B18Fe73Ni9 metallic glass was studied in r2SCAN (remark: a learned potential made the glass), where its Young's modulus equals 154.546 GPa.